First-principles data

- GaTi3N2 (No. 194), Sn in dilute solid solution: DFT (r2SCAN) dissolution energy of tin -0.32 eV, dissolution energy of tin at saturation -0.13 eV, relaxation volume of the Sn solute 4.0 Å^3
- VWSe4 (No. 187): DFT (r2SCAN) volume per atom 22 Å3/atom
- LiGa3As2Se2 (No. 115): hybrid DFT (HSE06) calculated minimum direct band gap 1.72 eV
- calcite-type GaBO3: r2SCAN+rVV10 DOS effective mass of electrons mde 0.67 m₀, hole density-of-states effective mass 9.45 m₀, smallest splitting between the lowest and next conduction bands near the conduction band minimum 2.07 eV, electron effective mass in the lightest direction 0.45 m₀, electron effective mass in the heaviest direction 1.60 m₀, splitting between the spin-up and spin-down conduction band minima 0.00 eV
- NaMoO3 (No. 14): r2SCAN+U largest local moment 0.61 Bohr magnetons, saturation magnetization 0.00 T, magnitude of the spin polarization at the Fermi level 0.00 %, min(E_non-FM) − EFM -25 meV per magnetic atom
- Ti3PtC2 (No. 194), (10-10)-oriented surface: DFT (r2SCAN) surface energy γ 2.0 J/m²
- PtGeSe (Pca21): the study of doping limits (r2SCAN+rVV10, against HSE06's band edges) n-type doping limit below the conduction band minimum -0.88 eV, p-type pinning level E_pin − E_VBM -0.47 eV
- AgMg2InSe4 (No. 8), interstitial S atom (S_i): r2SCAN+rVV10, against HSE06's band edges EA − EV 1.10 eV, distance of the deepest charge transition level from the closer band edge 0.06 eV
- Sr7SnTa32O88 (No. 149): hybrid DFT (HSE06) calculated energy gap 3.6 eV
- Sr3WN4 (No. 31): DFT (r2SCAN) magnetic moment 0.0 μB per atom
- double perovskite Ba2MnWO6 (No. 225): r2SCAN+U magnetic moment 0.0 μB per atom
- TmAuGa2 (No. 63), (110)-oriented surface: learned potential, on a structure that it relaxed and DFT didn't ML-potential ΔE_ads(CO) on the ML-relaxed, not DFT-relaxed, structure -0.55 eV
- MgP2 (No. 33): evGW0 from r2SCAN lowest direct quasiparticle bandgap at the evGW₀ level 2.67 eV
- Mn3GaAl2 (No. 65): DFT (r2SCAN) volume per atom 14 Å3/atom
- monoclinic RbTaO3 (No. 12): hybrid DFT (HSE06) calculated minimum direct band gap 5.25 eV, calculated band gap with SOC 5.13 eV
- Bi2GeTe4 (No. 166), (0001)-oriented surface: the study of adsorption in HSE06 (starting from r2SCAN+rVV10's structures) HSE06 ΔE_ads(H) 1.30 eV
- Pd2MnSn (Fm-3m), neutral Mn vacancy, Mn-rich: DFT (r2SCAN) defect formation energy 1.1 eV
- Ta2NbW8 (No. 12): DFT (r2SCAN) calculated energy gap 0.0 eV
- BaRh2Si2 (No. 14): DFT (r2SCAN) crystal density 6.48 g/cm^3, E_compound − E_competing phases -108 meV atom⁻¹, cohesive energy (E_coh) 5.40 eV per atom, N(EF) 0.32 per eV per atom
- Ta2CrRe (No. 225), (111)-oriented surface: DFT (r2SCAN) electron work function 3.8 eV
- Sc3Ru4Al (No. 229): DFT (r2SCAN) magnetic moment 0.0 μB per atom
- K2InBi (No. 57), (110)-oriented surface: r2SCAN+rVV10 surface energy γ 0.3 J/m²
- MnTe8S6O29(SO3) (No. 1): DFT (r2SCAN) B0 22 GPa
- LuInO3 (P63cm): hybrid DFT (HSE06) calculated minimum direct band gap 3.55 eV
- L-SbOF, (101)-oriented surface: r2SCAN+rVV10 ionisation energy 5.8 eV
- Ni4Cu4Zn (I4/mmm): DFT (r2SCAN) crystal density 9.25 g/cm^3, cohesive energy (E_coh) 3.96 eV per atom, N(EF) 0.622 per eV per atom
- InAlO3 (No. 194): DFT (r2SCAN) crystal density 5.80 g/cm^3, E_compound − E_competing phases 32 meV atom⁻¹, cohesive energy (E_coh) 5.45 eV per atom
- CeAgAs2 (P4/nmm), (112) surface: DFT (r2SCAN) Ead of O using r²SCAN -0.52 eV, r2SCAN Ead(OOH) 2.12 eV, E_ads(O) − E_ads(OOH) (r²SCAN) -2.64 eV
- LaRuSi3 (No. 107), (100)-oriented surface: DFT (r2SCAN) electron work function 4.0 eV
- MnFe4Ga (No. 2), (10-3)-oriented surface: DFT (r2SCAN) surface energy γ 2.0 J/m²
- Li2In2GeSe6 (No. 9), (010)-oriented surface: r2SCAN+rVV10 surface energy γ 0.5 J/m²
- CrP2 (No. 12), interstitial B atom (B_i): DFT (r2SCAN) binding energy of an extra boron atom to the host lattice -2.27 eV, effective volume of one added boron atom 8.1 Å^3, net cell magnetic moment change ΔM for one added B atom 0.00 Bohr magnetons